## B jump along the O-Si⁴⁺-O unit at site 4, with Si-O-Si bond angles of 125° and 131°, in model B of the SiO2/Si(001) interface
PET-MAD (a learned potential) results
form. energy w.r.t. the atom in c-Si: 0.867 eV
E_final − E_initial for the jump: 2.29 eV

## Si migration along the Si³⁺–O–Si⁴⁺ bridge at the Si(110)/SiO2 interface under -3.0% strain (model D, crossing 7, ∠Si–O–Si = 127°)
HSE results
form. energy w.r.t. the atom in c-Si: 4.70 eV
E_final − E_initial for the jump: -0.528 eV
activation energy for migration: 0 eV

## O-Si(IV)-O hopping route for lead at the Si(110)/SiO2 boundary strained to +5.0% (structure A, around site #8, 129° and 153° Si-O-Si angles)
r2SCAN (CP2K, on a learned potential's structure) results
form. energy w.r.t. the atom in c-Si: 1.79 eV
E_final − E_initial for the jump: -0.939 eV

## C diffusion hop along the Se_O–Si⁴⁺–O path in Si(001)/SiO2 interface model B (around site 13, ∠Si–O–Si = 138° and 131°) at a strain of -6.0%
PET-MAD (a learned potential) results
form. energy w.r.t. the atom in c-Si: 4.10 eV
E_final − E_initial for the jump: 0.875 eV

## C migration along O-Si⁴⁺-NH (NH substituting for O) at a thick Si(001)/SiO2 interface under +6.0% strain (model A, site 18, Si-O-Si angles 136° and 129°)
HSE results
form. energy w.r.t. the atom in c-Si: 3.95 eV
activation energy for migration: 2.60 eV

## Ge hopping along Ge(for Si²⁺)-O-Hf(for Si²⁺) at a Si(110)/SiO2 interface, model A (across 24: Si-O-Si 146°) at -0.1% strain
PET-MAD (a learned potential) results
form. energy w.r.t. the atom in c-Si: 0.941 eV
E_final − E_initial for the jump: 0.425 eV

## P hopping along Si³⁺-O-Si³⁺ at a Si(001)/SiO2 interface, model B (across 6: Si-O-Si 137°)
HSE results
form. energy w.r.t. the atom in c-Si: 3.95 eV
E_final − E_initial for the jump: 0.285 eV
activation energy for migration: 0.285 eV

## Ge hopping along Ge(for Si¹⁺)-O-Si³⁺ at a Si(110)/SiO2 interface, model G (across 28: Si-O-Si 150°) at -2.0% strain
HSE results
form. energy w.r.t. the atom in c-Si: 3.11 eV
E_final − E_initial for the jump: 2.16 eV

## As atom jumping along the 136° Si³⁺–O–Si³⁺ linkage at site 14 of Si(111)/SiO2 interface model A at an applied strain of -7.0%
r2SCAN (CP2K, relaxed) results
form. energy w.r.t. the atom in c-Si: 3.77 eV
activation energy for migration: 0.659 eV

## Be diffusion step along O-Si⁴⁺-O in a-SiO2 (model A, site 80, θ(Si-O-Si) = 138°, 171°)
r2SCAN (CP2K, on a learned potential's structure) results
form. energy w.r.t. the atom in c-Si: 0.183 eV
E_final − E_initial for the jump: -0.125 eV

## hop of one sulfur atom along the Si¹⁺–O–Si⁴⁺ linkage at the interface of (110)-oriented silicon with SiO2 (model C, crossing path 10, Si–O–Si angle of 135°)
HSE06 (VASP, on relaxed structures) results
form. energy w.r.t. the atom in c-Si: 0.908 eV
activation energy for migration: 0.875 eV

## Pb diffusion via the O-Ge-O path around site 32 in SiO2/Si(110) interface model D (Ge on a Si⁴⁺ site, Si-O-Si bond angles of 158° and 128°)
PET-MAD (a learned potential) results
form. energy w.r.t. the atom in c-Si: 0.663 eV
activation energy for migration: 0.217 eV

## C hopping along Si⁰-Si³⁺-O at a Si(110)/SiO2 interface, model A (entry 8: Si-Si 2.34 Å, Si-O-Si 134°) at -6.0% strain
r2SCAN (VASP, relaxed, arrangements: 3) results
form. energy w.r.t. the atom in c-Si: 0.299 eV
E_final − E_initial for the jump: 4.15 eV

## Si hopping along Si¹⁺-Ge(for Si¹⁺)-O at a Si(111)/SiO2 interface, model A (entry 16: Si-Si 2.30 Å, Si-O-Si 135°)
PET-MAD (a learned potential) results
form. energy w.r.t. the atom in c-Si: 0.522 eV
E_final − E_initial for the jump: 0.449 eV

## gallium migrating along the Si(0)-Si(III)-O linkage at the interface between (110) silicon and SiO2 (model E, entry 2, 2.30 Å Si-Si bond, 121° Si-O-Si bridge angle)
r2SCAN (CP2K, relaxed) results
form. energy w.r.t. the atom in c-Si: 1.53 eV
activation energy for migration: 0.209 eV

## Ge hopping along Si²⁺-S(for O)-Si⁴⁺ at a Si(001)/SiO2 interface, model A (across 19: Si-O-Si 144°)
HSE results
form. energy w.r.t. the atom in c-Si: 3.80 eV
E_final − E_initial for the jump: -0.0665 eV